First-principles data

[PET-OMat-S (machine-learned potential)] SrFe2NAs [Cmcm], (100) surface, 5.8 Å film: surface energy = 1.18 J/m²
[r2SCAN] orthorhombic InZnNO [Pca2_1], (100) slab, 14.7 Å slab: surface energy = 1.25 J/m²
[AM05] hexagonal LuCuIn intermetallic [P-62m], (10-10) slab, 6.3 Å slab (remark: doubtful: it includes the strain energy of another functional's geometry): surface energy = 1.70 J/m²
[vdW-DF2] tetragonal MgCN2 [I-42d], (110) slab, 6.3 Å slab (remark: doubtful: it includes the strain energy of another functional's geometry): surface energy = 0.53 J/m²
[optB86b-vdW] tetragonal TiIr2In intermetallic [P4/mmm], (110) slab, 10.5 Å slab (remark: doubtful: it includes the strain energy of another functional's geometry): surface energy = 2.01 J/m²
[r2SCAN+D3(BJ)] Y2ScIn2 [P4/mbm], (101) surface, 7.6 Å film: surface energy = 1.45 J/m²
[HSE06] orthorhombic ZrHf2CN2 [Immm], (010) slab, 11.4 Å slab (remark: doubtful: it includes the strain energy of another functional's geometry): surface energy = 1.71 J/m²
[r2SCAN] orthorhombic cesium lithium copper bromide CsLiCu2Br4 [I222], (100) slab, 9.8 Å slab: surface energy = 0.24 J/m²